amorphous SiO2 with 4.1 OH/nm², reaction O-H* + GeH4 → O-GeH3* + H2, 1.45 nm² supercell, gas pressure 10 Pa | transition-state theory on rev-vdW-DF2//r²SCAN+rVV10 (remark: this method missed its lab check on sticking probabilities; one patch of a glass that a learned potential made; the slab has a lower form) | log10 of the back-reaction rate constant in s⁻¹ at 250 °C: -4.5 | decadic logarithm of the reaction probability per incident molecule at 250 °C: -16.0
reaction Ag(PF3)(g) + e⁻ → Ag(g) + PF3⁺(g) + 2e⁻ | PBE0-D3(BJ)//ωB97X-D3(BJ) (remark: not checked against measurements) | reaction threshold energy from thermochemistry at 0 K: 11.31 eV
Hf-substituted perovskite SrTiO3 (1 Hf on Ti sites per 4 formula units), (110) epilayer with +2% strain along both in-plane directions, space group P1, referred to pseudocubic axes a ≤ b, monodomain, constant strain, 0 K | LDA (remark: the same calculation in r2SCAN+rVV10 missed its lab check; for one orientation of the dopants; seems to include a switch that may be irreversible; the cell is polar, so this may be a frozen ferroelectric's response; r2SCAN+rVV10 missed a lab check of how strain shifts anatase's soft mode; omits the quantum motion that keeps real SrTiO3 non-polar) | through-thickness polarization induced by a 1 MV/cm field (polarity with the stronger response): 15.31 μC/cm² | energy stored per unit volume at a through-thickness field of 1 MV/cm of the softer polarity: 8.23 J/cm³
bixbyite In2O3 (Ia-3), nearest-neighbor C_O–Zn_In pair, charge +3, C1 symmetry, local vibrational mode: the 2nd highest of 3 | RPBE at r²SCAN's lattice (remark: its lab check passed, but had no case like this) | vibrational frequency in the harmonic approximation: 1245 cm-1
non-crystalline SiC hydrogenated to 42 at.% H (cell formula Si40C44H60), reaction Si-Si + H2O → Si-OH + H-Si of one molecule with one Si-Si bond, at one 2.39 Å bond picked for a low transition state, with the attacked Si bonded to 2 C and 2 Si, and the leaving Si to 1 H, 2 C and 1 Si at angles of 98°, 116° and 116° to the bond | rev-vdW-DF2 on r²SCAN+rVV10 geometries (remark: barely checked against measurements; the glass is a bond-switching model; probably about 0.2 eV too low, to judge by coupled cluster on molecules) | energy of the activated complex relative to the free gas and the bare glass: 1.30 eV | ΔE‡ relative to the molecule's lowest minimum beside the bond: 1.35 eV
Al self-diffusion along the Σ11 (332)[1-10] symmetric tilt grain boundary in fcc Al | RPBE (remark: the same calculation in r2SCAN missed its lab check) | Em of the Al vacancy along [1-10]: 0.28 eV | Em of the Al vacancy along [11-3]: 0.55 eV | Em(Al_i) along [1-10], self-interstitial: 0.38 eV
gas-phase reaction BH2(SMe) → BH2 + SMe | ωB97M(2)//PBE0-D3(BJ) (remark: not checked against measurements) | DH_298 (bond dissociation enthalpy): 469.1 kJ mol⁻¹
amorphous InGaZnO_x (In/Ga/Zn molar ratio 4/1/1), O atom (neighbours Ga at 1.85 Å (which has 4 O), Zn at 2.00 Å (5 O), In at 2.24 Å (5 O); 2.35 Å from the defect) at an O vacancy holding one H (charge 0; as H on metal; the missing O was bonded to 3 In and 1 Ga; nearest metals In at 1.8 Å, In at 1.9 Å, In at 2.5 Å, In at 3.3 Å and In at 3.4 Å) | HSE06 on r²SCAN geometries (remark: a learned potential made the glass; it may ionize in a larger cell; this form is never the stable one in HSE06) | s-like net spin within the atom's PAW radius: 0.007 electrons | on-site p spin magnetisation within the PAW radius: 0.060 electrons
LuRh3C (Pm-3m), r2SCAN structure | r²SCAN+SOC + Boltzmann transport with a constant relaxation time (remark: the same calculation in r2SCAN missed its lab check on Hall coefficients for a constant mean free path; the mean Hall coefficient's sign depends on the scattering that is assumed) | ordinary RH (295 K, B → 0): 89.5 ×10⁻¹⁰ m³/C
gas-phase abstraction pathway from SiH2Cl2 + O to SiHCl2 + OH | ωB97M-V//ωB97X-D3(BJ) | Eckart tunnelling correction κ for the highest-energy TS at 100 °C: 1.3 | Eckart tunnelling correction κ for the highest-energy TS at 200 °C: 1.2 | Eckart tunnelling correction κ for the highest-energy TS at 300 °C: 1.1 | Eckart tunnelling correction κ for the highest-energy TS at 400 °C: 1.1
the product complex of the gas-phase reaction CoCp(CO)2 + SiCl(OSiH3)3 → CoCl(CO)2 + Si(OSiH3)3(cyclo[CHCHCHCHCH]), singlet; second reactant: a molecular model of a chloride; surface modeled: silica | ωB97X-D3(BJ) | relative entropy at 298 K and 1 bar (vs. separated reactants): -230.1 J/(mol K) | Hirshfeld partial charge summed over the first reactant's atoms: 0.32 e
Sr-Sn co-doped wurtzite GaN with 4.17% Sr and 4.17% Sn on the cation sites, zero external stress, random alloy modelled by one Ga44Sr2Sn2N48 SQS, no domain walls | r²SCAN+rVV10 (remark: not checked against measurements) | e33: 0.84 C/m2 | e31: -0.43 C/m2 | e15: -0.34 C/m2 | piezoelectric stress constant e31,f of a clamped thin film: -0.67 C/m2
reaction Sc(Me-amd)(Cp)* → Sc(Me-amd)* + (Cp)* on Al/Sc-terminated Al3Sc(111), Me-amd: N,N'-dimethylacetamidinate | rev-vdW-DF2 (remark: this method puts whole depositions too far uphill) | ΔrE for separately adsorbed species: 0.80 eV
the gas-phase reaction MoH2Cp2 + Si(OH)(NH2)3 → MoH(OSi(NH2)3)Cp2 + H2, second reactant: a molecular model of a silanol on nitride; surface modeled: silicon nitride | ωB97M-V//ωB97X-D3(BJ) | Eckart tunnelling correction κ for the highest-energy TS at 100 °C: 1.3 | Eckart tunnelling correction κ for the highest-energy TS at 200 °C: 1.2 | Eckart tunnelling correction κ for the highest-energy TS at 300 °C: 1.1 | Eckart tunnelling correction κ for the highest-energy TS at 400 °C: 1.1
dissociation of adsorbed H2O into adsorbed OH and H on the Al/Ni-terminated NiAl(110) surface | harmonic transition-state theory on rev-vdW-DF2 (remark: this method missed its lab check on barriers) | log₁₀ of the forward rate constant kf (s⁻¹) at 200 °C: 8.0 | log₁₀ of the forward rate constant kf (s⁻¹) at 300 °C: 8.8 | log₁₀ of the forward rate constant kf (s⁻¹) at 400 °C: 9.3 | log10 kb (s⁻¹ per site, unit coverages) at 300 °C: 4.0 | log10 of the reactive uptake coefficient per gas-surface collision at T = 300 °C: -2.0
NiSi (nickel silicide) (Pnma), Ni randomly substituted for Si, 12.0 defects per 100 lattice sites, i.e. 24% of the Si sublattice | PBEsol (remark: the lattice partly rebuilt itself on relaxing; a cell changed shape, which a film might not allow) | theoretical density: 7.21 g cm⁻³ | (V − V_perfect)/V_perfect at equal number of lattice sites (uncertainty ≥ 0.5 pp): -8.4 %
N(CH3)2* on Si-terminated HfSi(210) (cell axes b < c < a) | RPBE//rev-vdW-DF2 (remark: the same calculation in rev-vdW-DF2 missed its lab check) | ΔEf (vs. CH4(g), NH3(g), H2(g)): 1.94 eV
S at the Σ9 symmetric tilt boundary with GB plane (114) and tilt axis [1-10] in bcc Mo, area per solute atom of 0.84 nm² | PBEsol (remark: the same calculation in r2SCAN missed its lab check) | segregation energy at the most stable site, relative to a substitutional site in bulk Mo (negative = favorable segregation): -2.54 eV
clean W(110) surface, C atom (bonded to 3 H and C) of intact adsorbed EtSH, adsorbed at an areal density of 0.88/nm² | PBEsol ΔSCF on r²SCAN+rVV10 geometries (remark: its lab check passed, but had no case like this; at best metastable, as a reacted form is lower; a charge-transfer final state, so the main line may lie higher) | C 1s core-level binding energy (CLBE, Fermi-level reference, aligned to one measured peak): 285.24 eV
gas-phase reaction MoO2Br2 + Si(OH)(CH3)(OSiH3)2 → MoO(OSi(CH3)(OSiH3)2)(OH)Br2, second reactant: a molecular model of a silanol beside a methyl; surface modeled: a low-k organosilicate | ωB97X-D3(BJ) (remark: the new group bends back onto the metal, which a surface may not allow) | Mo Hirshfeld charge (product): 0.89 e
a free-standing (101) film of 5 cation layers cut from tetragonal (P42/nmc) Hf0.5Zr0.5O2, indexed on a 3.6 × 3.6 × 5.2 Å cell, Hf and Zr in alternate planes, with 1 × (O replaced by 2 F) on each face per 45 Å² cell | r²SCAN+rVV10 (remark: not checked against measurements) | effective coordination number in cation layer 1, counted from the surface with the higher vacuum level: 5.7 | effective coordination number in cation layer 2, counted from the surface with the higher vacuum level: 6.7 | effective coordination number in cation layer 3, counted from the surface with the higher vacuum level: 6.7 | effective coordination number in cation layer 4, counted from the surface with the higher vacuum level: 6.7 | effective coordination number in cation layer 5, counted from the surface with the higher vacuum level: 5.8
Al2Ca (Fd-3m), Al on Ca's site | r²SCAN + dilute-defect thermodynamics with r²SCAN vibrations (remark: not checked against measurements) | log₁₀ of the thermal-equilibrium defect concentration per lattice site at 400 °C at exact stoichiometry: -9.5 | log10 ceq (per lattice site) at 400 °C, Al-rich by 0.2 at.%: -2.7 | log10 ceq (per lattice site) at 400 °C, Ca-rich by 0.2 at.%: -19.1
gaseous CHF2OCH3, name: difluoromethyl methyl ether | PBE0-D3(BJ)//ωB97X-D3(BJ) (remark: not checked against measurements; the ion is at best metastable) | EA_ad (anion is a loosely bound fragment complex): -0.03 eV | VDE of the anion (dissociated into weakly bound fragments): 4.22 eV
B20 CoSi, Re_Co center | RPBE (remark: not checked against measurements) | algebraically smallest eigenvalue of Pij, the elastic dipole tensor (positive if the crystal expands): 10.4 eV | intermediate eigenvalue of the elastic dipole tensor (positive for lattice expansion): 11.3 eV | largest eigenvalue of the defect force-dipole tensor (positive when the defect expands the lattice): 11.3 eV
the aqueous equilibrium [SbF2(OH)2]⁻ + HF ⇌ [SbF3(OH)]⁻ + H2O | ωB97M-V/SMD//B3LYP-D4 with 12 explicit outer waters plus a DLPNO-CCSD(T) correction found without them (remark: not checked against measurements, and ωB97M-V/SMD's mean absolute error on binding constants is 1.8 log units) | common logarithm of the reaction equilibrium constant at 25 °C: 1.9
monoclinic HfO2 (P2_1/c), Ni_Hf center, charge 0, spin 1, about C1 symmetry, nucleus: Hf with 7 O at 2.03 to 2.21 Å, 4.11 Å from the atom with the most spin | HSE06 (remark: hardly checked against measurements for such a metal; the ground state is unsure; the isotropic part lacks core polarization) | A_iso(¹⁷⁷Hf): -8.04 MHz | axial hyperfine constant b of hafnium-177 with A∥ = a + 2b: -0.25 MHz
Lu-substituted Pbca HfO2 (antipolar orthorhombic), Lu/(all cations) = 18.8%, compensating O vacancy site fraction = 4.69%, zero stress, one Hf26Lu6O61 special quasirandom structure (SQS) | PBEsol (remark: not checked against measurements) | minimum pseudocubic lattice parameter: 5.058 Å | intermediate pseudo-cubic cell parameter: 5.103 Å | largest pseudocubic lattice parameter: 5.188 Å
NbSi2 (P6222), interstitial H | RPBE (remark: not checked against measurements) | defect formation energy relative to the lowest-energy H site at the Nb-rich limit where a native defect becomes spontaneous: 0.00 eV | defect formation energy relative to the lowest-energy H site at the Si-rich limit where a native defect becomes spontaneous: 0.32 eV | defect formation energy relative to the lowest-energy H site, with chemical potentials halfway between their extremes: 0.00 eV
Bi_S in free-standing monolayer 1T-HfS2 | rev-vdW-DF2 (remark: such values missed their lab check) | charge-state transition level (+1/+2) referenced to the VBM: 0.26 eV | charge-state transition level (+1/+2) under the CBM: 0.96 eV | ε(+2/+1) − E_vac: -6.26 eV | charge-state transition level (0/+1) referenced to the VBM: 0.77 eV | charge-state transition level (0/+1) under the CBM: 0.45 eV | ε(+1/0) − E_vac: -5.74 eV
Ni single atom on pristine 1H-phase MoTe2 monolayer, free-standing | RPBE on r²SCAN+rVV10 geometries (remark: the same calculation in r2SCAN+rVV10 missed its lab check) | −ΔE_ads at the most stable site, relative to the free atom: 3.11 eV | penetration transition-state energy vs. free atom: -2.82 eV
Al adatom on the Al/Au-terminated (10-1) surface of P21/m AuAl, ideally truncated crystal, lowest-energy surface termination, cell angle beta of 92 degrees | PBEsol (remark: the same calculation in r2SCAN missed its lab check on pure metals' adatoms; a lower path may exist; may depend on the cell's size; this ideal face wouldn't be stable in equilibrium) | diffusion barrier Em perpendicular to [010]: 1.18 eV
the gas-phase dissociative electron attachment e⁻ + TiCl3(NCO) → TiCl3⁻ + NCO | ωB97M-V//ωB97X-D3(BJ) (remark: not checked against measurements; far from the other functionals) | reaction threshold energy from thermochemistry at 0 K: 1.58 eV